Calculations on Ti₂Si₂O₇ in #12 (wavelength: 589) with HSE06 with independent particles yield an α_HSE06(589 nm) of 0 per μm, an electronic contribution to the relative permittivity from HSE06 bands at the independent-particle level of 3.21 and an Abbe number from the HSE06 band structure of 36.9.
With HSE06 with independent particles, we obtain for CaO₃ in #41 (wavelength: 589) an α_HSE06(589 nm) of 0 per μm, an electronic contribution to the relative permittivity from HSE06 bands at the independent-particle level of 2.76 and an Abbe number from the HSE06 band structure of 56.6.
With HSE06 with independent particles, we obtain for RhBO₃ in #167 (wavelength: 589) an α_HSE06(589 nm) of 0 per μm, an electronic contribution to the relative permittivity from HSE06 bands at the independent-particle level of 4.90 and an Abbe number from the HSE06 band structure of 17.8.
With HSE06 with independent particles, we obtain for Sc2WO6 in P42/mnm (wavelength: 589) an α_HSE06(589 nm) of 0 per μm, an electronic contribution to the relative permittivity from HSE06 bands at the independent-particle level of 4.52 and an Abbe number from the HSE06 band structure of 23.9.